Calculated properties

Sn2PbSi5 (P-42m) was studied in SevenNet-0 (machine-learned potential), where its bulk modulus K equals 57 GPa.

Mg4ScAg (P4/mmm, no. 123) was studied in PBEsol, where its bulk modulus K equals 49 GPa.

Ga5N2PSbAs (Cm, no. 8) was studied in PBEsol, where its bulk modulus K equals 82 GPa.

Mg3Ca (Fm-3m, no. 225) was studied in r²SCAN, where its bulk modulus K equals 32 GPa.

In6As2Se3S (C2) was studied in PBEsol, where its bulk modulus K equals 66 GPa.

LiTaIrAl (F-43m, no. 216) was studied in PBEsol, where its bulk modulus K equals 192 GPa.

V3AuCu (I4mm) was studied in PBEsol, where its bulk modulus K equals 196 GPa.

Within PET-OMat-S (machine-learned potential), Ti4Al3 (I4/mmm) is found to have a bulk modulus K of 100 GPa.